| Crystal | System | Method | Remark | Breaking Co-O bond distance at the TS [Å] | O···H distance in the TS geometry (bond making) [Å] | Rigid-slab imaginary frequency at the first-order saddle point, given as a positive number [1/cm] | Q_ads^TS (Bader, net) [e] | Zero-point energy correction to the forward activation energy [eV] |
|---|---|---|---|---|---|---|---|---|
| reaction Co(acac)2* + H* → Co(acac)* + Hacac* on Co/Si-terminated CoSi(100) | Hacac: acetylacetone (enol), acac: acetylacetonate | rev-vdW-DF2 | DFT didn't follow the whole path | 3.34 | 1.36 | 1042 | -0.85 | -0.13 |